r²SCAN predicts that samarium bismuth vanadium oxide (SmBiV2O8) (I4132, no. 214) has an ε∞ of 4.58, a frequency of the lowest-lying optical mode of 29 cm-1, a highest Γ-point phonon frequency including LO–TO splitting of 938 cm-1 and a negative-permittivity bandwidth in the 770–1250 cm⁻¹ range of 107 cm-1. an independent-particle absorption spectrum (r2SCAN+rVV10, shifted to HSE06's gap) predicts that barium palladium sulfide (BaPd2S4) (P21/m, no. 11) has a Δn at 589 nm of 0.393, a n at 589 nm of 3.71 and a theoretical optical absorption edge minus bandgap of 0.28 eV. r²SCAN gives SbAsF6 (Fdd2) a piezoelectric coefficient e33 along the direction of its maximum of 1.00 C/m2, a d33,max of 39.1 pC/N, a highest longitudinal piezoelectric g constant of 412.5 mV m/N, a maximum shear-mode piezoelectric charge coefficient of 69.5 pC/N, a hydrostatic piezoelectric coefficient dh of 8.6 pC/N and a maximum electromechanical coupling coefficient k_t² of 34.3 %. isotropic Eliashberg theory in r2SCAN predicts that LiCuH3 (Pm-3m) has a superconducting transition temperature from isotropic Eliashberg theory of 19.4 K. r2SCAN, of the electrons alone, at long wavelengths gives NbO2I (Pnma, no. 62) a birefringence Δn of 0.226 and a refr. index of 2.518. r2SCAN+U, quasi-harmonic to first order predicts that elpasolite-type K2LiFeF6 (Fm-3m, no. 225) has an average linear thermal expansion coefficient at 300 K (r2SCAN+U) of 32.6 ppm/K, a mode-averaged Gruneisen parameter ⟨γ⟩ at T = 300 K calculated with r²SCAN+U of 1.78 and a r2SCAN+U thermal pressure coefficient at 300 K of 4.98 MPa/K. r2SCAN+rVV10 predicts that cesium thallium bismuth chloride (Cs2TlBiCl6) (Fm-3m, no. 225) (remark: without LO-TO splitting) has a highest optical phonon frequency at Γ of 277 cm-1. r²SCAN gives Ba2H3Br (P-3m1) a formation energy per atom of -1.16 eV atom⁻¹. As measured, Cs3BP2 (phase not stated) has a density of 3.548 g/cm³ (single crystal, calculated from X-ray cell). r2SCAN+rVV10 gives Cs3BP2 (P21/c) (no spin) a calculated density of 3.46 g cm⁻³ and an atomization energy per atom of 3.20 eV atom⁻¹. PBEsol, for the best-conducting or the mean polarisation predicts that Ni2SiP (Pmn21, no. 31) (wavelength: 633, thickness: 10) (remark: above a zero of ε1 at 1.60 eV that is too damped to count) has a ħω_p of the lowest plasmon (most conductive polarisation or polarisation average) of 20.68 eV. r²SCAN predicts that Ba3CaPt (R3m) has an integrated solar absorptance A_sol of an optically flat surface of 51 %, a localised surface plasmon Q factor (−ε1/ε2) for 633 nm light of 0.35, a reflectance at 633 nm of 49 %, a light transmittance τv of a layer of thickness 10 nm under daylight illumination of 53 %, a reflectance contrast between polarisations at 633 nm of 2 points and a ratio of the two largest principal plasma energies (smaller/larger) of 1. PBEsol, Reuss's bound at 300 K gives Th5SiSb3 (P63/mcm, no. 193) a Reuss-averaged bulk modulus at 300 K (PBEsol) of 89.6 GPa.